First-principles data

DFT-r2SCAN run on AgCu2AsTe4 (I-42m, No. 121) finished: magnetic moment = 0.00 μB per atom